Calculated properties

crystal	space group	method	remark	enthalpy of mixing ΔH_mix from the Pm3̄m end members Sc₃InN and La₃InN [meV per atom]
LaSc₂InN (lanthanum scandium indium nitride)	P4/mmm, no. 123	r²SCAN	doubtful: the cell and its end members may not have kept one structure	166.6